First-principles data

When HgMnF4 [P-43m] is calculated with MACE-MPA-0 (machine-learned potential), the highest zone-centre vibration of the computed cell is 482.6 cm⁻¹.
We ran MACE-MPA-0 (machine-learned potential) on InAg3O2 [Cmme] and found that its highest zone-centre vibration of the computed cell is 476.1 cm⁻¹.